Simulation summary

Calculations on TiPtSeSTe$_2$ [P1, triclinic] with rev-vdW-DF2 (remark: doubtful: it relaxed to a cell whose proportions differ from the given one's by over 8%) yield a volume of 23.0 Å³/atom.